InGaZnO4 (space group P2/m), point defect Si_Ga, Ga and Zn ordered in rows, charge +1, atom: O with 1 Si at 1.67 Å, 1 Ga at 2.00 Å and 1 Zn at 2.10 Å, 1.7 Å from the defect | r²SCAN ΔSCF (remark: such values missed their lab check) | O 1s core-level shift relative to the same site in the perfect crystal: 1.05 eV | ΔE_B(O 1s) relative to the perfect-crystal O site average: 1.32 eV | initial-state O 1s binding-energy shift with respect to the corresponding site in the pristine crystal: 0.73 eV | screening contribution to the O 1s binding-energy shift with respect to the corresponding site in the pristine crystal: 0.32 eV